DFT results

| Compound | Method | Remark | Result |
|---|---|---|---|
| Ta on Se's site in free-standing monolayer 2H-WSe2 | r²SCAN+rVV10 | not checked against measurements | neutral formation energy from bcc Ta and solid Se 5.06 eV |
| P substituting for S in an isolated 2H-WS2 monolayer biaxially stretched by 4% | DFT-HSE06 | not checked against measurements | formation energy when neutral (from black P and α-S) 1.83 eV |